Simulation summary

scalar-relativistic r2SCAN gives an isolated pair of neutral Zn atoms (lowest electronic state found, spin-unrestricted) an expectation value of S² at a separation of 0.6 Å of 2.00, an expectation value of S² at a separation of 0.7 Å of 0.00, an expectation value of S² at a separation of 0.8 Å of 2.01, an expectation value of S² at a separation of 0.9 Å of 2.20, an expectation value of S² at a separation of 1 Å of 2.21 and an expectation value of S² at a separation of 1.1 Å of 2.01.
scalar-relativistic r2SCAN gives a pair of neutral As and Tc atoms in vacuum (lowest electronic state found, spin-unrestricted) an expectation value of S² at a separation of 2.2 Å of 6.35.
scalar-relativistic r2SCAN predicts that a pair of neutral Na and Pb atoms in vacuum (lowest electronic state found, spin-unrestricted) has an expectation value of S² at a separation of 2 Å of 3.76, an expectation value of S² at a separation of 2.2 Å of 3.76, an expectation value of S² at a separation of 2.4 Å of 3.76 and an expectation value of S² at a separation of 2.6 Å of 3.76.
scalar-relativistic r2SCAN predicts that an isolated pair of neutral P and Rh atoms (lowest electronic state found, spin-unrestricted) has an expectation value of S² at a separation of 1.1 Å of 2.01, an expectation value of S² at a separation of 1.2 Å of 2.01, an expectation value of S² at a separation of 1.3 Å of 2.01, an expectation value of S² at a separation of 1.4 Å of 0.00, an expectation value of S² at a separation of 1.5 Å of 0.00 and an expectation value of S² at a separation of 1.6 Å of 0.00.
scalar-relativistic r2SCAN predicts that a pair of neutral He and Te atoms in vacuum (lowest electronic state found, spin-unrestricted) has an expectation value of S² at a separation of 2.4 Å of 2.01, an expectation value of S² at a separation of 2.6 Å of 2.01, an expectation value of S² at a separation of 2.8 Å of 2.01 and an expectation value of S² at a separation of 3 Å of 2.01.
scalar-relativistic r2SCAN gives a pair of neutral Sb and Hg atoms in vacuum (lowest electronic state found, spin-unrestricted) an expectation value of S² at a separation of 1.5 Å of 0.76, an expectation value of S² at a separation of 1.6 Å of 0.76, an expectation value of S² at a separation of 1.8 Å of 0.76, an expectation value of S² at a separation of 2 Å of 0.76, an expectation value of S² at a separation of 2.2 Å of 0.76 and an expectation value of S² at a separation of 2.4 Å of 3.76.
scalar-relativistic r2SCAN gives a pair of neutral Ta and Ir atoms in vacuum (lowest electronic state found, spin-unrestricted) an expectation value of S² at a separation of 1 Å of 2.09, an expectation value of S² at a separation of 1.1 Å of 2.03, an expectation value of S² at a separation of 1.2 Å of 2.01, an expectation value of S² at a separation of 1.3 Å of 2.01, an expectation value of S² at a separation of 1.4 Å of 0.76 and an expectation value of S² at a separation of 1.5 Å of 0.78.
scalar-relativistic r2SCAN predicts that a pair of neutral C and Cu atoms in vacuum (lowest electronic state found, spin-unrestricted) has an expectation value of S² at a separation of 0.9 Å of 3.75, an expectation value of S² at a separation of 1 Å of 3.75, an expectation value of S² at a separation of 1.1 Å of 3.76, an expectation value of S² at a separation of 1.2 Å of 3.76, an expectation value of S² at a separation of 1.3 Å of 3.77 and an expectation value of S² at a separation of 1.4 Å of 3.77.
scalar-relativistic r2SCAN predicts that a pair of neutral Sb and Pb atoms in vacuum (lowest electronic state found, spin-unrestricted) has an expectation value of S² at a separation of 0.9 Å of 1.29, an expectation value of S² at a separation of 1 Å of 0.76, an expectation value of S² at a separation of 1.1 Å of 0.75, an expectation value of S² at a separation of 1.2 Å of 0.75, an expectation value of S² at a separation of 1.3 Å of 0.75 and an expectation value of S² at a separation of 1.4 Å of 0.75.
scalar-relativistic r2SCAN predicts that an isolated pair of neutral Ne and Au atoms (lowest electronic state found, spin-unrestricted) has an expectation value of S² at a separation of 0.6 Å of 0.75, an expectation value of S² at a separation of 0.7 Å of 0.95, an expectation value of S² at a separation of 0.8 Å of 0.76, an expectation value of S² at a separation of 0.9 Å of 0.76, an expectation value of S² at a separation of 1 Å of 0.76 and an expectation value of S² at a separation of 1.1 Å of 0.75.
scalar-relativistic r2SCAN gives a pair of neutral Cl and Ge atoms in vacuum (lowest electronic state found, spin-unrestricted) an expectation value of S² at a separation of 0.5 Å of 3.76, an expectation value of S² at a separation of 0.6 Å of 0.78, an expectation value of S² at a separation of 0.7 Å of 0.76, an expectation value of S² at a separation of 0.8 Å of 0.76, an expectation value of S² at a separation of 0.9 Å of 0.76 and an expectation value of S² at a separation of 1 Å of 0.76.
scalar-relativistic r2SCAN gives a pair of neutral Sc and Bi atoms in vacuum (lowest electronic state found, spin-unrestricted) an expectation value of S² at a separation of 0.3 Å of 0.00, an expectation value of S² at a separation of 0.35 Å of 0.00, an expectation value of S² at a separation of 0.4 Å of 0.00, an expectation value of S² at a separation of 0.45 Å of 0.00, an expectation value of S² at a separation of 0.5 Å of 0.00 and an expectation value of S² at a separation of 0.6 Å of 2.02.
scalar-relativistic r2SCAN predicts that a pair of neutral Al and Rh atoms in vacuum (lowest electronic state found, spin-unrestricted) has an expectation value of S² at a separation of 1.1 Å of 0.00, an expectation value of S² at a separation of 1.2 Å of 0.00, an expectation value of S² at a separation of 1.3 Å of 0.00, an expectation value of S² at a separation of 1.4 Å of 0.00, an expectation value of S² at a separation of 1.5 Å of 0.00 and an expectation value of S² at a separation of 1.6 Å of 0.00.
scalar-relativistic r2SCAN predicts that a pair of neutral He and Se atoms in vacuum (lowest electronic state found, spin-unrestricted) has an expectation value of S² at a separation of 0.3 Å of 0.00, an expectation value of S² at a separation of 0.35 Å of 0.00, an expectation value of S² at a separation of 0.4 Å of 0.00, an expectation value of S² at a separation of 0.45 Å of 0.00, an expectation value of S² at a separation of 0.5 Å of 0.00 and an expectation value of S² at a separation of 0.6 Å of 0.00.
scalar-relativistic r2SCAN gives a pair of neutral F and Xe atoms in vacuum (lowest electronic state found, spin-unrestricted) an expectation value of S² at a separation of 1.8 Å of 0.75, an expectation value of S² at a separation of 2 Å of 0.75 and an expectation value of S² at a separation of 2.2 Å of 0.75.
scalar-relativistic r2SCAN predicts that a pair of neutral Sc and Cu atoms in vacuum (lowest electronic state found, spin-unrestricted) has an expectation value of S² at a separation of 1.8 Å of 2.01, an expectation value of S² at a separation of 2 Å of 2.01 and an expectation value of S² at a separation of 2.2 Å of 2.01.
scalar-relativistic r2SCAN predicts that a pair of neutral Be and Sr atoms in vacuum (lowest electronic state found, spin-unrestricted) has an expectation value of S² at a separation of 0.8 Å of 2.02, an expectation value of S² at a separation of 0.9 Å of 2.02, an expectation value of S² at a separation of 1 Å of 2.03, an expectation value of S² at a separation of 1.1 Å of 2.05, an expectation value of S² at a separation of 1.2 Å of 2.07 and an expectation value of S² at a separation of 1.3 Å of 2.13.
scalar-relativistic r2SCAN predicts that a pair of neutral Ca and Zr atoms in vacuum (lowest electronic state found, spin-unrestricted) has an expectation value of S² at a separation of 2 Å of 6.06, an expectation value of S² at a separation of 2.2 Å of 6.23, an expectation value of S² at a separation of 2.4 Å of 6.39 and an expectation value of S² at a separation of 2.6 Å of 6.48.
scalar-relativistic r2SCAN predicts that an isolated pair of neutral Mg and Lu atoms (lowest electronic state found, spin-unrestricted) has an expectation value of S² at a separation of 2 Å of 1.84, an expectation value of S² at a separation of 2.2 Å of 1.85, an expectation value of S² at a separation of 2.4 Å of 3.75, an expectation value of S² at a separation of 2.6 Å of 1.05, an expectation value of S² at a separation of 2.8 Å of 0.99 and an expectation value of S² at a separation of 3 Å of 0.94.
scalar-relativistic r2SCAN gives a pair of neutral B and Ca atoms in vacuum (lowest electronic state found, spin-unrestricted) an expectation value of S² at a separation of 0.35 Å of 0.75, an expectation value of S² at a separation of 0.4 Å of 0.75, an expectation value of S² at a separation of 0.45 Å of 0.75, an expectation value of S² at a separation of 0.5 Å of 0.75, an expectation value of S² at a separation of 0.6 Å of 0.76 and an expectation value of S² at a separation of 0.7 Å of 0.75.
scalar-relativistic r2SCAN predicts that a pair of neutral Cr and Cs atoms in vacuum (lowest electronic state found, spin-unrestricted) has an expectation value of S² at a separation of 0.3 Å of 0.76, an expectation value of S² at a separation of 0.35 Å of 0.76, an expectation value of S² at a separation of 0.4 Å of 4.76, an expectation value of S² at a separation of 0.45 Å of 0.76, an expectation value of S² at a separation of 0.5 Å of 0.76 and an expectation value of S² at a separation of 0.6 Å of 0.75.
scalar-relativistic r2SCAN predicts that a pair of neutral He and Ga atoms in vacuum (lowest electronic state found, spin-unrestricted) has an expectation value of S² at a separation of 2.2 Å of 0.76, an expectation value of S² at a separation of 2.4 Å of 0.76, an expectation value of S² at a separation of 2.6 Å of 0.76 and an expectation value of S² at a separation of 2.8 Å of 0.76.
scalar-relativistic r2SCAN predicts that a pair of neutral Ar and Co atoms in vacuum (lowest electronic state found, spin-unrestricted) has an expectation value of S² at a separation of 1.1 Å of 0.75, an expectation value of S² at a separation of 1.2 Å of 0.76, an expectation value of S² at a separation of 1.3 Å of 0.76, an expectation value of S² at a separation of 1.4 Å of 0.76, an expectation value of S² at a separation of 1.5 Å of 0.79 and an expectation value of S² at a separation of 1.6 Å of 0.89.
scalar-relativistic r2SCAN gives a pair of neutral Cl and Br atoms in vacuum (lowest electronic state found, spin-unrestricted) an expectation value of S² at a separation of 0.5 Å of 6.01, an expectation value of S² at a separation of 0.6 Å of 6.01, an expectation value of S² at a separation of 0.7 Å of 6.01, an expectation value of S² at a separation of 0.8 Å of 0.00, an expectation value of S² at a separation of 0.9 Å of 0.00 and an expectation value of S² at a separation of 1 Å of 0.00.